Computed values

| crystal | symmetry | case | functional | result |
|---|---|---|---|---|
| CaBe2P2 | P-3m1 | - | ensemble Monte Carlo (on r²SCAN's valleys corrected by HSE06) | electron mobility parallel to the electric field at 600 K (Monte Carlo) 61 cm2/V·s; mean electron energy ⟨E⟩ (F = 100 kV/cm, T = 600 K) 0.094 eV; transient electron drift velocity averaged over the initial 50 nm at 100 kV/cm and 600 K 0.54 10⁷ cm/s; 600 K electron drift velocity under an applied field of 100 kV/cm 0.55 10⁷ cm/s |
| ordered GaSb0.5P0.5 | I-42d, #122 | bands: hse06, direction: fastest, kelvin: 600, field: 100, length: 50 | ensemble Monte Carlo (on r²SCAN's valleys corrected by HSE06) | electron mobility parallel to the electric field at 600 K (Monte Carlo) 280 cm2/V·s |